Computed values

Crystal & Case & Functional & Remark & Result \\
\hline
interstitial H near the interface of SiO2 on relaxed Si0.25Ge0.75(001) & 1.5 Å into the amorphous SiO2 from interface 2, bonded to 1 O at charge +1, bonded to 1 Si at charge -1 & DFT-HSE06 & one site in one model; the H stays a proton, with its electrons on the stack's own atoms & integrated spin density in charge state 0 1 Bohr magnetons; shortest interatomic distance from the H atom to a bonded neighbour, O, charge state 0 0.968 Å; intrinsic atomic orbital charge, H atom, q = 0 0.40 e; Hirshfeld spin population of the most spin-polarized atom, Si, charge state 0 0.50 Bohr magnetons \\
a Ga vacancy with added H near the interface of Al2O3 on GaN(0001) & 3.4 Å into the GaN from interface 1, the Ga face, (0001), of GaN against Al2O3 & DFT-HSE06 & one site in one model; the defect moves or rebonds away from this site & integrated spin density in charge state +4 0.00 Bohr magnetons; shortest interatomic distance from the H atom to a bonded neighbour, N, charge state +4 1.011 Å; intrinsic atomic orbital charge, H atom, q = +4 0.28 e \\
interstitial O near the interface of HfO$_2$/SiO$_2$ on Si(110) & 2.3 Å into the amorphous HfO2 from interface 3, the second interface of SiO2 with HfO2, bonded to 3 Hf + 1 O at charge 0, bonded to 2 Hf at charge -2 & DFT-HSE06 & one site in one model & integrated spin density in charge state 0 0.00 Bohr magnetons; distance from the O atom to its nearest bonded neighbour, O, charge state 0 1.463 Å; intrinsic atomic orbital charge, O atom, q = 0 -0.45 e \\
interstitial Ga near the interface of amorphous HfO2 on amorphous In3GaZn2O8 & 2.6 Å into the amorphous In3GaZn2O8 from interface 2, bonded to 4 O at charge +3 & DFT-HSE06 & one site in one model & integrated spin density in charge state +3 0.00 Bohr magnetons; shortest interatomic distance from the Ga atom to a bonded neighbour, O, charge state +3 1.843 Å; intrinsic atomic orbital charge, Ga atom, q = +3 0.99 e \\
H interstitial near the amorphous HfO$_2$/monolayer MoS$_2$ interface & 0.5 Å into the amorphous HfO2 from interface 2, bonded to 1 O at charge +1, bonded to 1 S at charge -1 & HSE06+D3(BJ) & one site in one model & integrated spin density in charge state +1 0.00 Bohr magnetons; shortest interatomic distance from the H atom to a bonded neighbour, O, charge state +1 0.961 Å; intrinsic atomic orbital charge, H atom, q = +1 0.36 e \\
interstitial oxygen near the interface between amorphous HfO$_2$ and the underlying amorphous InGa$_3$Zn$_2$O$_8$ & 6.3 Å into the amorphous InGa3Zn2O8 from interface 1, bonded to 1 Ga + 1 O at charge +1, bonded to 1 Ga + 1 In + 2 Zn at charge -2 & DFT-HSE06 & one site in one model & integrated spin density in charge state -2 0.00 Bohr magnetons; shortest interatomic distance from the O atom to a bonded neighbour, Ga, charge state -2 1.888 Å; intrinsic atomic orbital charge, O atom, q = -2 -1.03 e \\
Al on Ga's site with added H near the interface of amorphous SiO2 on β-Ga2O3(-201) & 2.5 Å into the β-Ga2O3 from interface 1 & DFT-HSE06 & one site in one model & integrated spin density in charge state +1 0.00 Bohr magnetons \\
an O vacancy with added Cl near the interface of amorphous Al2O3 on amorphous SiO2 & 1.2 Å into the amorphous Al2O3 from interface 1 & DFT-HSE06 & one site in one model & integrated spin density in charge state 0 1 Bohr magnetons; shortest interatomic distance from the Cl atom to a bonded neighbour, Al, charge state 0 2.304 Å; intrinsic atomic orbital charge, Cl atom, q = 0 -0.17 e; Hirshfeld spin population of the most spin-polarized atom, Al, charge state 0 0.36 Bohr magnetons \\
interstitial O near the SiO$_2$/Si(001) interface & 0.4 Å into the Si from interface 1, bonded to 2 Si at charge +2, bonded to 2 Si at charge -2 & DFT-HSE06 & one site in one model; the defect moves or rebonds away from this site & integrated spin density in charge state 0 0.00 Bohr magnetons; shortest interatomic distance from the O atom to a bonded neighbour, Si, charge state 0 1.617 Å; intrinsic atomic orbital charge, O atom, q = 0 -0.89 e \\
near-interface V_As plus H for Al$_2$O$_3$ on In-terminated InAs(001) & 2.0 Å into the InAs from interface 1, the upper cation-terminated (001) face of InAs against Al2O3 & DFT-HSE06 & one site in one model; its depth differs with its charge & integrated spin density in charge state +1 1 Bohr magnetons; shortest interatomic distance from the H atom to a bonded neighbour, In, charge state +1 2.001 Å; intrinsic atomic orbital charge, H atom, q = +1 -0.17 e; Hirshfeld spin population of the most spin-polarized atom, In, charge state +1 0.45 Bohr magnetons \\
O vacancy with added 2 H near the interface of SiO2 on relaxed Si0.5Ge0.5(001) & 0.0 Å into the amorphous SiO2 from interface 1 & DFT-HSE06 & one site in one model; the passivant doesn't stay bonded at the defect & integrated spin density in charge state +2 0.00 Bohr magnetons \\
interstitial O near the orthorhombic Hf$_{0.5}$Zr$_{0.5}$O$_2$(100)/amorphous Al$_2$O$_3$ interface & 0.6 Å into the orthorhombic Hf0.5Zr0.5O2 from interface 1, bonded to 1 Al + 1 Hf + 1 O + 1 Zr at charge +2, bonded to 1 Al + 1 Hf + 1 Zr at charge -2 & DFT-HSE06 & one site in one model & integrated spin density in charge state 0 0.00 Bohr magnetons; distance from the O atom to its nearest bonded neighbour, O, charge state 0 1.394 Å; intrinsic atomic orbital charge, O atom, q = 0 -0.35 e \\